Calculated properties

crystal	symmetry	case	functional	remark	work function φ [eV]
cobalt dioxide	#166	ultrathin sheet, 4 layers	r2SCAN+D3(BJ)	-	8.0
RhGe4(10-10) surface	#152	3.6 Å film	PBEsol	-	4.6
SrNiCu2Ga4(10-10) surface	#166	5.9 Å film	HSE03	-	3.9
Ti2GaGe3	-	(010)-cut slab, about 11 Å thick (on the ordered crystal's own axes), with Hf for the outermost Ti	v2-sregTM	-	4.6
NiSn3(0001) surface	#176	4.0 Å film	HSE06	-	4.2
V2AlN(11-20) surface	#166	5.7 Å film	HSE06	-	3.8
ScGeSe	P4/nmm	(100) surface, 5.5 Å film	r2SCAN+rVV10	-	4.2
Pd3Al(101) surface	#140	6.7 Å film	r2SCAN-L	-	4.8
V2W5(001) surface	#12	13.7 Å film	r2SCAN+SOC	-	4.0
CoTeS	#156	ultrathin sheet, 4 layers	r2SCAN	doubtful	4.7
BaSr4Zn	P4/mmm	(110) surface, 8.5 Å film	HISS	-	2.6
Sc6SbSe5(010) surface	#12	17.4 Å film	HSE06	-	3.0